Calculated properties

Task: estimate the optB88-vdW//r²SCAN+rVV10 result for the reaction Ru(EtCp)2 → C14H17Ru* + H* (by C-H scission; Ru(EtCp)2 = bis(ethylcyclopentadienyl)ruthenium) at a full inhibitor layer of acetic acid (bound by AcOH → C2H3O* + O* + ½ H2; 3.9 per nm²) on bare Mo(110) (1.54 nm² cell) (remark: not checked against measurements).
Answer: transition-state energy (relative to the separated reactants) 0.75 eV, activation barrier (from the adsorbed state) 1.93 eV, shift of the transition-state energy by the inhibitor (inhibited less uninhibited surface, each at its best site) 3.23 eV and reaction energy (from the separated reactants to the adsorbed products) -0.17 eV

Task: estimate the rev-vdW-DF2 on r²SCAN+rVV10 geometries result for the reaction Si-H + H2 → Si-H + H2 of one molecule with one Si-H bond in hydrogenated amorphous silicon carbide (a-SiC:H, 42 at.% H, Si40C44H60 cell) (for a single site chosen for its low-energy product, bond length 1.5 Å, the Si under attack bound to 1 H and 3 C and the departing H to 1 Si) (remark: barely checked against measurements; the glass is a bond-switching model; other bonds change too; probably about 0.2 eV too low, to judge by coupled cluster on molecules).
Answer: transition-state energy (relative to the free gas and the empty glass) 2.65 eV and activation barrier (from the molecule's lowest state beside the bond) 2.73 eV

Task: estimate the ωB97M-V//r²SCAN+rVV10 result for the ligand transfer O* + NbF5 → O-NbF4* + F*, which hands F to a top Ga atom (originally bonded to 3 O) on adsorbate-free β-Ga2O3(010) (lateral cell area of 1.37 nm²) (remark: not checked against measurements; a higher saddle may lie on the way; the saddle may be that of another motion; the surface is metastable, as it has a lower form).
Answer: transition-state energy (relative to the separated reactants) -3.39 eV and reverse barrier 1.06 eV

Task: estimate the optB88-vdW//r²SCAN+rVV10 result for the reaction HfCp(NMe2)3 → C11H22HfN3* + H* (by C-H scission; HfCp(NMe2)3 = (cyclopentadienyl)tris(dimethylamido)hafnium) at a full inhibitor layer of methanethiol (bound by MeSH → CH3S* + ½ H2; 8.1 per nm²), less one molecule per cell, on bare W(110) (1.48 nm² cell) (remark: not checked against measurements; an unconfirmed saddle; the reference layer relaxed to a lower form).
Answer: transition-state energy (relative to the separated reactants) 1.67 eV, activation barrier (from the adsorbed state) 2.54 eV and shift of the transition-state energy by the inhibitor (inhibited less uninhibited surface, each at its best site) 4.19 eV

Task: estimate the optB88-vdW//r²SCAN+rVV10 result for the reaction MoOCl4 → MoOCl3* + Cl* at a full inhibitor layer of acetylacetone (enol) (bound by Hacac → C5H7O2* + ½ H2; 3.4 per nm²), less one molecule per cell, on bare TiN(100) (1.78 nm² cell) (remark: not checked against measurements; from a constrained structure, not a true saddle; its electronic state is in doubt).
Answer: transition-state energy (relative to the separated reactants) -2.77 eV and shift of the transition-state energy by the inhibitor (inhibited less uninhibited surface, each at its best site) 1.99 eV

Task: estimate the HSE06-D3(BJ)//r²SCAN+rVV10 result for the reaction O-H* + MoF6 → O-MoF5* + HF at a full inhibitor layer of ethanol (bound by EtOH + OH* → C2H5O* + H2O; 5.4 per nm²) on amorphous Al2O3 with 7.2 OH per nm² (1.11 nm² cell) (remark: not checked against measurements; from a constrained structure, not a true saddle; one patch of a glass that a learned potential made; the slab has a lower form).
Answer: transition-state energy (relative to the separated reactants) 0.13 eV, activation barrier (from the adsorbed state) 0.58 eV and shift of the transition-state energy by the inhibitor (inhibited less uninhibited surface, each at its best site) 1.39 eV

Q: What does r²SCAN+rVV10 give for the reaction [C4H9S]* + HfI4 → I* + [C4H9S]HfI3 at a full inhibitor layer of butanethiol (bound by BuSH + OH* → C4H9S* + H2O; 3.3 per nm²) on amorphous HfO2 surface with an OH density of 6.7 nm⁻² (lateral cell area: 1.19 nm²) (remark: not checked against measurements; from a constrained structure, not a true saddle; one patch of a glass that a learned potential made)?
A: The transition-state energy (relative to the separated reactants) is -0.55 eV and the activation barrier (from the adsorbed state) is 0.68 eV.

Q: What does rev-vdW-DF2//r²SCAN+rVV10 give for the reaction HfCl4 → HfCl3* + Cl* at a full inhibitor layer of CF3COOH (bound by CF3COOH → C2O2F3* + ½ H2; 6.1 per nm²), less one molecule per cell, on bare copper(111) (lateral cell area: 1.48 nm²) (remark: not checked against measurements; the inhibitors move aside, over an unknown barrier; the top may be a constrained point on the way into the layer)?
A: The transition-state energy (relative to the separated reactants) is 0.05 eV and the shift of the transition-state energy by the inhibitor (inhibited less uninhibited surface, each at its best site) is 0.69 eV.